Relaxed structures from a DFT study of these cases:
- bis(hexafluoroacetylacetonato)copper adsorbed on a full inhibitor layer of (dimethylamino)trimethylsilane (bound by SiMe3(NMe2) + H* → SiC3H9* + C2H7N; 2.8 per nm²) on amorphous SiO2 with 4.1 OH per nm²
- the reaction O-H* + Cu(hfac)2 → O-Cu(hfac)* + Hhfac (Cu(hfac)2 = bis(hexafluoroacetylacetonato)copper) at a full inhibitor layer of (dimethylamino)trimethylsilane (bound by SiMe3(NMe2) + H* → SiC3H9* + C2H7N; 2.8 per nm²) on amorphous SiO2 with 4.1 OH per nm²
- the reaction O-[C3H9Si]* + Cu(hfac)2 → O-Cu(hfac)* + [C3H9Si]hfac (Cu(hfac)2 = bis(hexafluoroacetylacetonato)copper) at a full inhibitor layer of (dimethylamino)trimethylsilane (bound by SiMe3(NMe2) + H* → SiC3H9* + C2H7N; 2.8 per nm²) on amorphous SiO2 with 4.1 OH per nm²
- bis(hexafluoroacetylacetonato)copper adsorbed on a full inhibitor layer of (dimethylamino)trimethylsilane (bound by SiMe3(NMe2) + H* → SiC3H9* + C2H7N; 2.8 per nm²), less one molecule per cell, on amorphous SiO2 with 4.1 OH per nm²
- the reaction O-H* + Cu(hfac)2 → O-Cu(hfac)* + Hhfac (Cu(hfac)2 = bis(hexafluoroacetylacetonato)copper) at a full inhibitor layer of (dimethylamino)trimethylsilane (bound by SiMe3(NMe2) + H* → SiC3H9* + C2H7N; 2.8 per nm²), less one molecule per cell, on amorphous SiO2 with 4.1 OH per nm²
- the reaction O-[C3H9Si]* + Cu(hfac)2 → O-Cu(hfac)* + [C3H9Si]hfac (Cu(hfac)2 = bis(hexafluoroacetylacetonato)copper) at a full inhibitor layer of (dimethylamino)trimethylsilane (bound by SiMe3(NMe2) + H* → SiC3H9* + C2H7N; 2.8 per nm²), less one molecule per cell, on amorphous SiO2 with 4.1 OH per nm²

They can include metastable forms and reference structures, such as a clean host or a free molecule. Learned potentials proposed many of the starting structures, and made any amorphous part.

A slab (C9H36O60Si32), relaxed in r2SCAN+rVV10 with the first 34 atoms held:
137
Lattice="12.0481 0 0 -0.1842 12.0409 0 0 0 27.5" pbc="T T F"
H 6.495 8.504 6
H 1.397 2.37 6.221
H 5.891 4.253 6.189
H 11.44 11.547 6.235
O 0.269 11.591 6.618
O 0.771 2.226 6.933
O 8.161 3.645 7.092
H 10.633 4.226 7.212
Si 6.606 3.958 7.436
Si 6.571 8.685 7.449
Si 0.771 0.764 7.654
O 7.192 10.182 7.743
H 2.94 4.14 7.884
Si 9.444 3.98 8.027
O 5.941 2.668 8.148
O 7.549 7.546 8.092
O 5.076 8.57 8.086
O 2.237 0.405 8.21
O 6.488 5.182 8.481
O 9.145 0.083 8.704
O 11.695 0.874 8.784
O 9.067 5.368 8.81
O 3.884 10.753 8.875
O 9.703 2.679 8.951
Si 7.654 6.183 8.968
Si 7.948 10.878 9
Si 3.326 0.06 9.347
Si 10.2 1.178 9.301
Si 4.285 9.267 9.312
O 8.806 9.659 9.647
O 2.968 8.441 9.835
O 6.863 11.426 10.101
O 5.329 9.28 10.562
O 2.308 11.819 10.685
Si 3.013 4.303 9.327
O 3.041 5.898 9.452
O 4.472 1.16 9.661
Si 5.356 2.515 9.656
O 4.373 3.74 9.991
O 1.795 3.617 10.148
O 7.29 6.453 10.516
Si 2.86 7.019 10.569
O 6.542 2.639 10.758
O 10.337 1.1 10.907
Si 9.212 9.48 11.212
O 1.414 6.774 11.259
O 10.693 10.014 11.502
O 11.738 3.276 11.555
O 4.139 7.038 11.584
O 9.041 3.187 11.744
Si 1.306 3.326 11.668
O 9.007 7.962 11.704
Si 7.114 11.476 11.719
Si 10.451 2.374 11.916
Si 7.672 7.078 11.943
Si 4.971 8.406 11.919
Si 7.6 2.464 11.965
Si 1.994 0.294 12.13
O 7.898 0.881 12.072
O 8.203 10.369 12.091
O 1.97 1.929 12.2
O 0.31 11.832 12.373
O 6.41 7.962 12.531
O 1.717 4.583 12.642
Si 1.185 6.13 12.737
Si 11.378 10.64 12.828
O 5.916 11.216 12.781
O 3.992 9.258 12.878
O 7.988 5.951 13.045
O 11.727 6.135 13.333
O 2.741 11.624 13.255
O 10.689 1.879 13.423
O 7.071 2.878 13.44
O 0.181 9.396 13.419
O 1.946 7.224 13.684
O 10.298 11.318 13.847
Si 3.353 10.288 13.955
Si 1.133 8.482 14.363
Si 5.928 11.326 14.427
Si 10.209 0.763 14.493
Si 8.353 6.158 14.621
H 4.24 3.529 14.671
O 9.715 7.035 14.719
O 6.084 0.854 14.803
O 8.664 1.152 14.829
Si 7.258 1.953 14.776
H 5.201 5.009 14.781
H 6.626 7.538 14.815
H 1.898 1.799 14.938
Si 11.245 6.539 14.86
O 2.27 9.505 14.882
O 4.519 10.741 14.957
O 7.122 10.537 15.147
H 0.813 3.183 15.163
C 4.61 4.294 15.358
O 8.727 4.787 15.385
O 7.116 6.908 15.354
O 0.135 7.759 15.416
C 1.376 2.405 15.682
H 8.048 4.161 15.712
H 3.74 4.827 15.751
O 11.025 0.863 15.856
H 10.573 4.775 15.925
O 11.393 5.292 15.875
O 7.026 2.918 16.058
H 2.136 2.906 16.285
H 9.298 8.645 16.298
H 9.975 10.269 16.402
H 1.34 11.29 16.557
Si 5.611 3.558 16.741
Si 0.267 1.375 16.76
C 9.234 9.591 16.832
Si 7.535 10.319 16.765
H 4.399 1.394 16.933
H 6.201 8.244 17.114
H 8.538 0.565 17.349
C 0.962 11.9 17.381
H 6.784 0.455 17.54
H 6.737 5.641 17.473
H 5.252 9.695 17.478
C 4.673 2.206 17.611
C 6.242 9.239 17.559
C 7.539 11.954 17.664
H 11.141 3.282 17.826
H 9.515 9.413 17.874
H 2.002 0.132 18.005
H 3.75 2.621 18.026
C 6.198 4.827 17.96
H 0.297 11.273 17.98
C 11.626 2.368 18.175
H 5.243 1.789 18.443
H 5.346 5.267 18.486
H 6.467 9.119 18.623
H 10.893 1.786 18.738
H 6.853 4.373 18.708
H 7.661 11.759 18.734
H 0.371 2.664 18.867

A slab (C19CuF12H38O64Si32, net moment 1 μB), relaxed in r2SCAN+rVV10 with the first 34 atoms held:
166
Lattice="12.0481 0 0 -0.1842 12.0409 0 0 0 30" pbc="T T F"
H 6.495 8.504 6
H 1.397 2.37 6.221
H 5.891 4.253 6.189
H 11.44 11.547 6.236
O 0.269 11.591 6.618
O 0.771 2.226 6.933
O 8.161 3.645 7.092
H 10.633 4.226 7.212
Si 6.606 3.958 7.436
Si 6.571 8.685 7.449
Si 0.771 0.764 7.654
O 7.192 10.182 7.744
H 2.94 4.14 7.884
Si 9.444 3.98 8.027
O 5.941 2.668 8.148
O 7.549 7.546 8.092
O 5.076 8.57 8.086
O 2.237 0.405 8.21
O 6.488 5.182 8.481
O 9.145 0.083 8.704
O 11.695 0.874 8.784
O 9.067 5.368 8.81
O 3.884 10.753 8.875
O 9.703 2.679 8.951
Si 7.654 6.183 8.968
Si 7.948 10.878 9.001
Si 3.326 0.06 9.346
Si 10.2 1.178 9.301
Si 4.285 9.267 9.312
O 8.806 9.659 9.647
O 2.968 8.441 9.835
O 6.863 11.426 10.101
O 5.329 9.28 10.562
O 2.308 11.819 10.685
Si 3.011 4.292 9.324
O 3.098 5.891 9.424
O 4.483 1.149 9.661
Si 5.362 2.51 9.661
O 4.357 3.714 10
O 1.772 3.632 10.141
O 7.288 6.467 10.506
Si 2.889 7.007 10.537
O 6.541 2.657 10.771
O 10.339 1.098 10.905
O 1.431 6.744 11.184
Si 9.155 9.485 11.233
O 10.621 10.039 11.545
O 11.729 3.244 11.607
O 4.138 7.039 11.584
Si 1.295 3.31 11.662
O 8.998 7.962 11.734
Si 7.08 11.51 11.721
O 9.047 3.177 11.798
Si 7.681 7.047 11.949
Si 4.997 8.389 11.919
O 7.937 0.89 12.009
Si 10.442 2.33 11.966
Si 7.597 2.463 11.984
Si 1.951 0.289 12.108
O 8.101 10.339 12.11
O 1.975 1.921 12.189
O 0.254 11.857 12.315
O 6.416 7.909 12.539
O 1.72 4.568 12.627
Si 1.187 6.11 12.653
Si 11.378 10.647 12.834
O 5.849 11.41 12.785
O 4.067 9.272 12.901
O 8.02 5.847 12.96
O 11.699 6.171 13.157
O 2.646 11.569 13.237
O 0.258 9.414 13.338
O 10.686 1.785 13.458
O 7.019 2.829 13.461
O 1.935 7.182 13.632
Si 3.324 10.274 13.933
O 10.381 11.263 13.961
Si 1.135 8.451 14.299
Si 5.82 11.458 14.432
Si 8.57 5.626 14.464
Si 10.168 0.709 14.572
O 8.563 0.965 14.682
O 9.277 4.18 14.697
Si 11.326 6.442 14.737
O 9.742 6.717 14.742
Si 7.289 1.943 14.812
O 2.305 9.412 14.86
O 6.02 0.945 14.964
H 2.555 1.71 15.014
H 0.79 1.92 15.003
O 4.401 10.881 14.951
H 5.616 7.831 15.104
O 6.953 10.543 15.094
O 0.079 7.748 15.313
H 11.343 4.371 15.425
H 6.751 6.499 15.445
H 8.953 3.755 15.508
O 7.365 5.764 15.529
H 9.074 8.659 15.547
C 1.679 1.937 15.63
O 11.836 5.18 15.622
H 0.307 10.963 15.793
O 10.816 0.941 16
H 1.81 2.959 16.001
O 7.425 2.853 16.144
H 4.37 3.03 16.114
H 4.911 4.707 16.086
C 5.642 8.211 16.132
H 4.659 8.653 16.306
Si 6.954 9.526 16.407
C 8.702 8.964 16.523
C 4.8 3.827 16.723
H 5.74 7.382 16.839
H 9.313 9.809 16.849
C 0.674 11.101 16.809
H 3.922 0.183 16.954
Si 1.601 0.733 17.035
H 1.41 10.328 17.032
H 8.857 8.139 17.218
Si 6.442 3.31 17.43
O 10.602 3.412 17.416
H 4.083 4.072 17.513
F 9.912 5.964 17.548
H 11.862 10.966 17.46
Cu 10.247 1.418 17.686
C 3.296 0.589 17.756
H 7.403 5.57 17.917
H 5.438 10.827 17.88
H 5.915 0.955 18.017
H 3.72 1.551 18.034
C 6.441 10.404 17.965
C 11.231 4.092 18.232
H 7.131 11.203 18.238
O 0.586 1.507 18.261
F 11.892 6.38 18.332
C 10.83 5.576 18.418
O 9.902 11.614 18.354
C 6.31 1.823 18.536
C 7.232 4.639 18.452
H 3.176 11.954 18.609
H 6.423 9.686 18.79
H 7.302 1.568 18.914
H 8.179 4.289 18.866
F 10.849 9.222 18.997
C 0.804 2.45 19.132
C 0.198 3.666 19.142
H 6.574 4.837 19.305
H 5.673 2.021 19.402
O 9.648 2.088 19.383
C 9.829 11.293 19.565
F 10.317 5.717 19.661
F 8.823 9.158 19.766
H 0.466 4.355 19.931
C 10.006 9.786 19.857
F 2.984 2.642 20.083
C 1.759 2.13 20.293
F 1.874 0.812 20.464
C 9.568 1.445 20.466
C 9.762 0.086 20.658
F 10.477 9.582 21.097
F 1.303 2.656 21.439
F 8.064 2.971 21.451
C 9.226 2.342 21.664
H 9.519 11.71 21.65
F 10.179 3.273 21.82
F 9.126 1.657 22.809

A slab (C11CuF6H28O62Si31, net moment 1 μB), relaxed in r2SCAN+rVV10 with the first 34 atoms held:
139
Lattice="12.0481 0 0 -0.1842 12.0409 0 0 0 30" pbc="T T F"
H 6.495 8.504 6
H 1.397 2.37 6.221
H 5.891 4.253 6.189
H 11.44 11.547 6.235
O 0.269 11.591 6.618
O 0.771 2.226 6.933
O 8.161 3.645 7.092
H 10.633 4.226 7.212
Si 6.606 3.958 7.436
Si 6.571 8.685 7.449
Si 0.771 0.764 7.654
O 7.192 10.182 7.744
H 2.94 4.14 7.884
Si 9.444 3.98 8.027
O 5.941 2.668 8.148
O 7.549 7.546 8.092
O 5.076 8.57 8.086
O 2.237 0.405 8.21
O 6.488 5.182 8.481
O 9.145 0.083 8.704
O 11.695 0.874 8.784
O 9.067 5.368 8.81
O 3.884 10.753 8.875
O 9.703 2.679 8.951
Si 7.654 6.183 8.968
Si 7.948 10.878 9.001
Si 3.326 0.06 9.346
Si 10.2 1.178 9.301
Si 4.285 9.267 9.312
O 8.806 9.659 9.647
O 2.968 8.441 9.835
O 6.863 11.426 10.101
O 5.329 9.28 10.562
O 2.308 11.819 10.685
Si 3.021 4.301 9.326
O 3.052 5.898 9.446
O 4.47 1.161 9.659
Si 5.357 2.512 9.655
O 4.381 3.741 9.991
O 1.807 3.612 10.149
O 7.285 6.446 10.516
Si 2.864 7.017 10.563
O 6.54 2.623 10.76
O 10.334 1.093 10.906
O 1.411 6.77 11.239
Si 9.209 9.476 11.215
O 11.735 3.275 11.524
O 10.684 10.009 11.527
O 4.136 7.038 11.584
O 9.039 3.191 11.71
Si 1.3 3.321 11.662
O 9.002 7.956 11.7
Si 7.113 11.475 11.72
Si 10.447 2.381 11.897
Si 7.664 7.076 11.941
Si 4.967 8.408 11.92
Si 7.608 2.46 11.959
Si 1.987 0.288 12.133
O 7.901 0.876 12.086
O 8.195 10.361 12.092
O 1.955 1.925 12.209
O 0.305 11.818 12.374
O 6.407 7.967 12.527
O 1.695 4.582 12.639
Si 1.169 6.132 12.715
O 5.91 11.209 12.775
O 3.99 9.253 12.887
Si 11.363 10.647 12.854
O 7.966 5.955 13.058
O 11.702 6.149 13.29
O 2.733 11.612 13.254
O 10.673 1.909 13.409
O 7.101 2.892 13.434
O 0.144 9.397 13.471
O 1.926 7.223 13.668
O 10.288 11.35 13.862
Si 3.345 10.282 13.964
H 4.326 3.224 14.29
H 4.99 4.855 14.44
Si 1.12 8.47 14.377
Si 5.928 11.33 14.42
Si 10.236 0.803 14.513
Si 8.3 6.221 14.632
O 9.692 7.056 14.71
O 6.114 0.859 14.778
Si 7.27 1.979 14.782
Si 11.213 6.524 14.816
H 6.629 7.677 14.751
O 8.698 1.221 14.893
O 2.267 9.486 14.888
C 4.479 4.055 14.983
O 4.516 10.753 14.954
O 7.117 10.541 15.149
H 3.492 4.43 15.269
O 7.079 7.035 15.311
O 0.134 7.697 15.418
O 8.62 4.879 15.474
H 7.936 4.226 15.748
O 11.148 0.905 15.822
H 10.383 4.826 15.838
O 11.278 5.214 15.773
O 6.94 2.968 16.03
H 9.363 8.788 16.211
Si 5.405 3.539 16.512
H 9.979 10.414 16.517
H 4.424 1.279 16.776
Cu 11.663 2.305 16.779
C 9.247 9.67 16.839
Si 7.524 10.346 16.773
H 6.276 8.222 17.163
H 6.547 5.607 17.271
H 8.433 0.631 17.369
C 4.508 2.174 17.396
F 2.288 5.79 17.369
H 5.257 9.641 17.45
O 0.903 3.438 17.468
H 6.687 0.441 17.567
H 3.496 2.508 17.64
C 5.721 4.99 17.626
C 6.264 9.232 17.571
H 4.837 5.629 17.652
C 7.465 11.979 17.676
O 10.203 2.97 17.786
H 9.493 9.389 17.867
H 5.003 1.905 18.332
C 0.638 4.38 18.269
C 1.837 5.299 18.529
C 10.338 3.905 18.619
H 5.937 4.677 18.647
H 6.465 9.164 18.644
H 7.601 11.779 18.744
C 11.482 4.644 18.905
F 8.639 5.501 18.983
F 2.83 4.606 19.105
F 8.083 3.41 19.17
F 1.533 6.325 19.328
C 9.056 4.287 19.379
H 11.418 5.463 19.604
F 9.294 4.352 20.699
